First-principles data

a collision-limit estimate on r2SCAN-D4//PBE0-D3(BJ) predicts that the gas-phase reaction LaCp2(NEtMe) → LaCp2 + NEtMe (remark: not checked against measurements) has a log₁₀ of the upper-bound high-pressure-limit rate coefficient in s⁻¹ at 200 °C of -14.2, a log₁₀ of the upper-bound high-pressure-limit rate coefficient in s⁻¹ at 300 °C of -8.1 and a log₁₀ of the upper-bound high-pressure-limit rate coefficient in s⁻¹ at 400 °C of -3.9.
a collision-limit estimate on r2SCAN-D4//PBE0-D3(BJ) predicts that the gas-phase reaction TiCpI3 → TiCpI2 + I (remark: not checked against measurements) has a log₁₀ of the upper-bound high-pressure-limit rate coefficient in s⁻¹ at 200 °C of -8.2, a log₁₀ of the upper-bound high-pressure-limit rate coefficient in s⁻¹ at 300 °C of -3.8 and a log₁₀ of the upper-bound high-pressure-limit rate coefficient in s⁻¹ at 400 °C of -0.7.
a collision-limit estimate on CCSD(T)//PBE0-D3(BJ) gives the gas-phase reaction MoCl4(NCMe)2 → MoCl3(NCMe)2 + Cl (NCMe: acetonitrile) (remark: not checked against measurements; a ground state's spin is unsure) a log₁₀ of the upper-bound high-pressure-limit rate coefficient in s⁻¹ at 200 °C of -12.4, a log₁₀ of the upper-bound high-pressure-limit rate coefficient in s⁻¹ at 300 °C of -7.2 and a log₁₀ of the upper-bound high-pressure-limit rate coefficient in s⁻¹ at 400 °C of -3.6.
a collision-limit estimate on r2SCAN-D4//PBE0-D3(BJ) gives the gas-phase reaction [AlCl2(OAc)]2 → 2 AlCl2(OAc) (remark: not checked against measurements) a log₁₀ of the upper-bound high-pressure-limit rate coefficient in s⁻¹ at 200 °C of 2.6, a log₁₀ of the upper-bound high-pressure-limit rate coefficient in s⁻¹ at 300 °C of 5.5 and a log₁₀ of the upper-bound high-pressure-limit rate coefficient in s⁻¹ at 400 °C of 7.6.
a collision-limit estimate on ωB97M-V//PBE0-D3(BJ) predicts that the gas-phase reaction ScCl3(py) → ScCl3 + pyridine (py: pyridine) (remark: not checked against measurements) has a log₁₀ of the upper-bound high-pressure-limit rate coefficient in s⁻¹ at 200 °C of -0.4, a log₁₀ of the upper-bound high-pressure-limit rate coefficient in s⁻¹ at 300 °C of 2.8 and a log₁₀ of the upper-bound high-pressure-limit rate coefficient in s⁻¹ at 400 °C of 5.1.
a collision-limit estimate on ωB97M-V//PBE0-D3(BJ) predicts that the gas-phase reaction LaCp2Br → LaCp2 + Br (remark: not checked against measurements) has a log₁₀ of the upper-bound high-pressure-limit rate coefficient in s⁻¹ at 200 °C of -34.8, a log₁₀ of the upper-bound high-pressure-limit rate coefficient in s⁻¹ at 300 °C of -25.8 and a log₁₀ of the upper-bound high-pressure-limit rate coefficient in s⁻¹ at 400 °C of -19.4.
a collision-limit estimate on ωB97M-V//PBE0-D3(BJ) gives the gas-phase reaction TiBr(OMe)3 → TiBr(OMe)2 + OMe (remark: not checked against measurements; unsure, as CCSD(T) disagrees) a log₁₀ of the upper-bound high-pressure-limit rate coefficient in s⁻¹ at 200 °C of -21.3, a log₁₀ of the upper-bound high-pressure-limit rate coefficient in s⁻¹ at 300 °C of -14.1 and a log₁₀ of the upper-bound high-pressure-limit rate coefficient in s⁻¹ at 400 °C of -9.1.
a collision-limit estimate on r2SCAN-D4//PBE0-D3(BJ) gives the gas-phase reaction In(SiH3)Cl2 → In(SiH3)Cl + Cl (remark: not checked against measurements) a log₁₀ of the upper-bound high-pressure-limit rate coefficient in s⁻¹ at 200 °C of -24.5, a log₁₀ of the upper-bound high-pressure-limit rate coefficient in s⁻¹ at 300 °C of -17.2 and a log₁₀ of the upper-bound high-pressure-limit rate coefficient in s⁻¹ at 400 °C of -12.1.
a collision-limit estimate on r2SCAN-D4//PBE0-D3(BJ) predicts that the gas-phase reaction AlMeCl2(NMe3) → AlMeCl2 + NMe3 (remark: not checked against measurements) has a log₁₀ of the upper-bound high-pressure-limit rate coefficient in s⁻¹ at 200 °C of 2.4, a log₁₀ of the upper-bound high-pressure-limit rate coefficient in s⁻¹ at 300 °C of 5.3 and a log₁₀ of the upper-bound high-pressure-limit rate coefficient in s⁻¹ at 400 °C of 7.3.
a collision-limit estimate on r2SCAN-D4//PBE0-D3(BJ) gives the gas-phase reaction AuMe3(PF3) → AuMe3 + PF3 (remark: not checked against measurements) a log₁₀ of the upper-bound high-pressure-limit rate coefficient in s⁻¹ at 200 °C of 5.5, a log₁₀ of the upper-bound high-pressure-limit rate coefficient in s⁻¹ at 300 °C of 7.8 and a log₁₀ of the upper-bound high-pressure-limit rate coefficient in s⁻¹ at 400 °C of 9.4.
a collision-limit estimate on PBE0-D3(BJ) gives the gas-phase reaction NbCl5(NCMe) → NbCl5 + MeCN (NCMe: acetonitrile) (remark: not checked against measurements) a log₁₀ of the upper-bound high-pressure-limit rate coefficient in s⁻¹ at 200 °C of 9.8, a log₁₀ of the upper-bound high-pressure-limit rate coefficient in s⁻¹ at 300 °C of 11.1 and a log₁₀ of the upper-bound high-pressure-limit rate coefficient in s⁻¹ at 400 °C of 12.1.
a collision-limit estimate on ωB97M-V//PBE0-D3(BJ) gives the gas-phase reaction AlMeCl2(OMe2) → AlMeCl2 + Me2O (remark: not checked against measurements) a log₁₀ of the upper-bound high-pressure-limit rate coefficient in s⁻¹ at 200 °C of 5.7, a log₁₀ of the upper-bound high-pressure-limit rate coefficient in s⁻¹ at 300 °C of 7.9 and a log₁₀ of the upper-bound high-pressure-limit rate coefficient in s⁻¹ at 400 °C of 9.4.
a collision-limit estimate on ωB97M(2)//PBE0-D3(BJ) predicts that the gas-phase reaction Cu(acac)(PF3) → Cu(acac) + PF3 (acac: acetylacetonato) (remark: not checked against measurements) has a log₁₀ of the upper-bound high-pressure-limit rate coefficient in s⁻¹ at 200 °C of 1.1, a log₁₀ of the upper-bound high-pressure-limit rate coefficient in s⁻¹ at 300 °C of 4.1 and a log₁₀ of the upper-bound high-pressure-limit rate coefficient in s⁻¹ at 400 °C of 6.2.
a collision-limit estimate on ωB97M-V//PBE0-D3(BJ) predicts that the gas-phase reaction NbF5(PH3) → NbF5 + PH3 (remark: not checked against measurements) has a log₁₀ of the upper-bound high-pressure-limit rate coefficient in s⁻¹ at 200 °C of 11.7 and a log₁₀ of the upper-bound high-pressure-limit rate coefficient in s⁻¹ at 300 °C of 12.6.
a collision-limit estimate on CCSD(T)//PBE0-D3(BJ) predicts that the gas-phase reaction Si(OMe)3(OAc) → Si(OMe)3 + OAc (remark: not checked against measurements; the program warned about an electronic state) has a log₁₀ of the upper-bound high-pressure-limit rate coefficient in s⁻¹ at 200 °C of -39.3, a log₁₀ of the upper-bound high-pressure-limit rate coefficient in s⁻¹ at 300 °C of -29.1 and a log₁₀ of the upper-bound high-pressure-limit rate coefficient in s⁻¹ at 400 °C of -21.8.
a collision-limit estimate on ωB97M-V//PBE0-D3(BJ) predicts that the gas-phase reaction Cu(iPr-amd)2 → Cu(iPr-amd) + iPr-amd (iPr-amd: N,N'-diisopropylacetamidinato) (remark: not checked against measurements) has a log₁₀ of the upper-bound high-pressure-limit rate coefficient in s⁻¹ at 400 °C of 0.6.
a collision-limit estimate on CCSD(T)//PBE0-D3(BJ) gives the gas-phase reaction W(CO)5(PH3) → W(CO)5 + PH3 (remark: not checked against measurements) a log₁₀ of the upper-bound high-pressure-limit rate coefficient in s⁻¹ at 200 °C of -0.4, a log₁₀ of the upper-bound high-pressure-limit rate coefficient in s⁻¹ at 300 °C of 2.8 and a log₁₀ of the upper-bound high-pressure-limit rate coefficient in s⁻¹ at 400 °C of 5.0.
a collision-limit estimate on PBE0-D3(BJ) predicts that the gas-phase reaction Y(C5Me5)3 → Y(C5Me5)2 + C5Me5 (remark: not checked against measurements) has a log₁₀ of the upper-bound high-pressure-limit rate coefficient in s⁻¹ at 200 °C of 1.6.
a collision-limit estimate on CCSD(T)//PBE0-D3(BJ) gives the gas-phase reaction Zr(SiH3)4 → Zr(SiH3)3 + SiH3 (remark: not checked against measurements) a log₁₀ of the upper-bound high-pressure-limit rate coefficient in s⁻¹ at 300 °C of -2.8 and a log₁₀ of the upper-bound high-pressure-limit rate coefficient in s⁻¹ at 400 °C of 0.3.
a collision-limit estimate on r2SCAN-D4//PBE0-D3(BJ) gives the gas-phase reaction MoCl4(NMe2) → MoCl4 + NMe2 (remark: not checked against measurements) a log₁₀ of the upper-bound high-pressure-limit rate coefficient in s⁻¹ at 200 °C of -0.3.
a collision-limit estimate on r2SCAN-D4//PBE0-D3(BJ) gives the gas-phase reaction Ti(tBu)(OMe)3 → Ti(OMe)3 + tBu (remark: not checked against measurements) a log₁₀ of the upper-bound high-pressure-limit rate coefficient in s⁻¹ at 200 °C of -1.1, a log₁₀ of the upper-bound high-pressure-limit rate coefficient in s⁻¹ at 300 °C of 2.7 and a log₁₀ of the upper-bound high-pressure-limit rate coefficient in s⁻¹ at 400 °C of 5.4.
a collision-limit estimate on CCSD(T)//PBE0-D3(BJ) predicts that the gas-phase reaction VCl3(OtBu) → VCl3 + OtBu (remark: not checked against measurements; the program warned about an electronic state) has a log₁₀ of the upper-bound high-pressure-limit rate coefficient in s⁻¹ at 200 °C of -19.8, a log₁₀ of the upper-bound high-pressure-limit rate coefficient in s⁻¹ at 300 °C of -13.0 and a log₁₀ of the upper-bound high-pressure-limit rate coefficient in s⁻¹ at 400 °C of -8.2.
a collision-limit estimate on r2SCAN-D4//PBE0-D3(BJ) gives the gas-phase reaction Zr(OH)(OMe)3 → Zr(OH)(OMe)2 + OMe (remark: not checked against measurements) a log₁₀ of the upper-bound high-pressure-limit rate coefficient in s⁻¹ at 200 °C of -30.6, a log₁₀ of the upper-bound high-pressure-limit rate coefficient in s⁻¹ at 300 °C of -21.9 and a log₁₀ of the upper-bound high-pressure-limit rate coefficient in s⁻¹ at 400 °C of -15.8.
a collision-limit estimate on PBE0-D3(BJ) predicts that the gas-phase reaction [ZnMeI]2 → 2 ZnMeI (remark: not checked against measurements) has a log₁₀ of the upper-bound high-pressure-limit rate coefficient in s⁻¹ at 200 °C of 9.9, a log₁₀ of the upper-bound high-pressure-limit rate coefficient in s⁻¹ at 300 °C of 11.1 and a log₁₀ of the upper-bound high-pressure-limit rate coefficient in s⁻¹ at 400 °C of 12.0.
a collision-limit estimate on ωB97M-V//PBE0-D3(BJ) predicts that the gas-phase reaction Rh(C5Me5)(cod) → Rh(cod) + C5Me5 (cod: 1,5-cyclooctadiene) (remark: not checked against measurements) has a log₁₀ of the upper-bound high-pressure-limit rate coefficient in s⁻¹ at 200 °C of -21.8, a log₁₀ of the upper-bound high-pressure-limit rate coefficient in s⁻¹ at 300 °C of -14.4 and a log₁₀ of the upper-bound high-pressure-limit rate coefficient in s⁻¹ at 400 °C of -9.2.
a collision-limit estimate on CCSD(T)//PBE0-D3(BJ) gives the gas-phase reaction Bi(CF3)3 → Bi(CF3)2 + CF3 (remark: not checked against measurements) a log₁₀ of the upper-bound high-pressure-limit rate coefficient in s⁻¹ at 200 °C of -1.9 and a log₁₀ of the upper-bound high-pressure-limit rate coefficient in s⁻¹ at 300 °C of 1.9.
a collision-limit estimate on ωB97M(2)//PBE0-D3(BJ) gives the gas-phase reaction W(CO)5(CNMe) → W(CO)5 + CNMe (CNMe: methyl isocyanide) (remark: not checked against measurements) a log₁₀ of the upper-bound high-pressure-limit rate coefficient in s⁻¹ at 200 °C of -6.1, a log₁₀ of the upper-bound high-pressure-limit rate coefficient in s⁻¹ at 300 °C of -1.9 and a log₁₀ of the upper-bound high-pressure-limit rate coefficient in s⁻¹ at 400 °C of 1.0.
a collision-limit estimate on CCSD(T)//PBE0-D3(BJ) gives the gas-phase reaction SiF3(OAc) → SiF3 + OAc (remark: not checked against measurements; the program warned about an electronic state) a log₁₀ of the upper-bound high-pressure-limit rate coefficient in s⁻¹ at 200 °C of -39.2, a log₁₀ of the upper-bound high-pressure-limit rate coefficient in s⁻¹ at 300 °C of -29.0 and a log₁₀ of the upper-bound high-pressure-limit rate coefficient in s⁻¹ at 400 °C of -21.9.
a collision-limit estimate on ωB97M(2)//PBE0-D3(BJ) gives the gas-phase reaction Cu(hfac)(PF3) → Cu(hfac) + PF3 (hfac: hexafluoroacetylacetonato) (remark: not checked against measurements) a log₁₀ of the upper-bound high-pressure-limit rate coefficient in s⁻¹ at 200 °C of 1.1.
a collision-limit estimate on r2SCAN-D4//PBE0-D3(BJ) gives the gas-phase reaction Cr(CO)5(PH3) → Cr(CO)5 + PH3 (remark: not checked against measurements) a log₁₀ of the upper-bound high-pressure-limit rate coefficient in s⁻¹ at 200 °C of 1.2, a log₁₀ of the upper-bound high-pressure-limit rate coefficient in s⁻¹ at 300 °C of 4.1 and a log₁₀ of the upper-bound high-pressure-limit rate coefficient in s⁻¹ at 400 °C of 6.1.
a collision-limit estimate on CCSD(T)//PBE0-D3(BJ) gives the gas-phase reaction ZnCl(O2CH) → ZnCl + O2CH (remark: not checked against measurements; a large T1 diagnostic; the program warned about an electronic state) a log₁₀ of the upper-bound high-pressure-limit rate coefficient in s⁻¹ at 200 °C of -31.5, a log₁₀ of the upper-bound high-pressure-limit rate coefficient in s⁻¹ at 300 °C of -22.8 and a log₁₀ of the upper-bound high-pressure-limit rate coefficient in s⁻¹ at 400 °C of -16.6.
a collision-limit estimate on ωB97M(2)//PBE0-D3(BJ) predicts that the gas-phase reaction Ca(Me-amd)2 → Ca(Me-amd) + Me-amd (Me-amd: N,N'-dimethylacetamidinato) (remark: not checked against measurements) has a log₁₀ of the upper-bound high-pressure-limit rate coefficient in s⁻¹ at 200 °C of -25.5, a log₁₀ of the upper-bound high-pressure-limit rate coefficient in s⁻¹ at 300 °C of -17.4 and a log₁₀ of the upper-bound high-pressure-limit rate coefficient in s⁻¹ at 400 °C of -11.7.